Calculated properties

DFT-r2SCAN predicts that Te on As's site at the Ga core of the perfect 60° dislocation in GaAs (space group F-43m) (Burgers vector 1/2⟨110⟩, line along ⟨110⟩, glide plane (111), core structure: glide set, with a 5/7 ring and a single period, one defect per 16.0 Å of line) has a nearest-neighbor distance of Te at the dislocation core, charge state +1 of 2.69 Å, a Löwdin charge on Te at the dislocation core in charge state +1 of 0.19 e, a distance r from the core center, most stable site, charge state +1 of 3.3 Å and a percentage excess in Voronoi volume, in the pristine core, at its preferred site in charge state +1 of 15.2 %.